{"formula": "GeO2/Ge(110) interface with a nearby oxygen vacancy", "case": "a-GeO2, 0.6 Å from interface 1, 2-Ge-bonded site, E_F at Ge VBM, chemical potential from the O2 molecule", "xc": "HSE06 hybrid DFT", "remark": "one site in one model; not checked against measurements", "formation energy (q = +2) [eV]": 3.95, "formation energy (q = +1) [eV]": 3.44, "formation energy (q = 0) [eV]": 2.60}
{"formula": "H_i near SiO2/4H-SiC on the polar (0001) and (0001̄) faces (model 3)", "case": "1.4 Å into the amorphous SiO2 from interface 1, the Si face, (0001), of 4H-SiC against SiO2, bonded to 1 C at charge +1, bonded to 1 C at charge -1, Fermi level at the VBM of 4H-SiC, against H2 molecules", "xc": "HSE06 hybrid DFT", "remark": "one site in one model; not checked against measurements", "formation energy (q = -1) [eV]": 2.52}
{"formula": "CH3CHI on I-precovered Ru(0001) (4.9 I/nm²)", "case": "lateral cell area: 1.02 nm²", "xc": "optB88-vdW//rev-vdW-DF2", "remark": "the same calculation in rev-vdW-DF2 missed its lab check on clean surfaces", "formation energy E_f with respect to gaseous CH4, HI and H2 [eV]": 1.17, "ΔE_ads relative to the clean surface (positive = weaker adsorption) [eV]": -0.83}
{"formula": "Al2O3/Si(001) interface with a nearby oxygen vacancy", "case": "2.3 Å into the amorphous Al2O3 from interface 2, the lower (001) face of Si against Al2O3, at a site bonded to 3 Al, Fermi level at the VBM of Si, against O2 molecules", "xc": "r2SCAN meta-GGA", "remark": "one site in one model; not converged with the cell's size; a lower structure may be missing; not checked against measurements", "formation energy (q = +2) [eV]": 4.66}
{"formula": "H_i near the m-ZrO2(001)/a-SiO2 interface", "case": "interface 1, 0.7 Å deep in a-SiO2, charge +1 with 1 O neighbours, charge -1 with 1 Si neighbours, Fermi energy at the m-ZrO2 valence-band top, H2-molecule reservoir", "xc": "r2SCAN meta-GGA", "remark": "one site in one model; its depth differs with its charge; not checked against measurements", "formation energy (q = +1) [eV]": -3.14}
{"formula": "interstitial-type O defect near the boundary of non-crystalline HfO2 on non-crystalline InGaZnO4", "case": "0.0 Å into the amorphous HfO2 from interface 1, bonded to 2 O at charge +2, bonded to 1 Ga + 1 Hf + 1 Zn at charge -2, Fermi level at the VBM of amorphous InGaZnO4, against O2 molecules", "xc": "HISS", "remark": "one site in one model; includes a wider rearrangement of the stack; the defect moves or rebonds away from this site; not checked against measurements", "formation energy (q = 0) [eV]": 0.32, "formation energy (q = -1) [eV]": 4.15}
{"formula": "interstitial-type Li defect near the boundary of non-crystalline HfO2 on non-crystalline InGaZn4O7", "case": "1.6 Å into the amorphous InGaZn4O7 from interface 2, bonded to 4 O + 1 Zn at charge +1, Fermi level at the VBM of amorphous InGaZn4O7, against bcc Li", "xc": "HSE06 hybrid DFT", "remark": "one site in one model; includes a wider rearrangement of the stack; a hybrid's energy for a metal is a doubtful reference; not checked against measurements", "formation energy (q = +1) [eV]": -4.09}
{"formula": "Ir(100) with adsorbed CH2C(C)OH", "xc": "RPBE//rev-vdW-DF2", "remark": "the same calculation in rev-vdW-DF2 missed its lab check", "formation energy E_f with respect to gaseous CH4, H2O and H2 [eV]": 3.95}